- ordered Sr$_{0.5}$Ba$_{0.5}$CuAs (P$\bar{3}$m1, #164): PET-OMat-S (machine-learned potential) bulk modulus 54 GPa